Simulation summary

α-arsenic(III) selenide by r²SCAN+D4 -> vacuum-level shift from one side of a freestanding layer to the other 0.00 eV
As2Te2Se (R-3m) by optB86b-vdW -> vacuum-level shift from one side of a freestanding layer to the other 0.00 eV
Bi2OTe2 (#129) by r²SCAN+rVV10 -> vacuum-level shift from one side of a freestanding layer to the other 0.00 eV
SbAsSe3 (#14) by r²SCAN+D4 -> vacuum-level shift from one side of a freestanding layer to the other 0.00 eV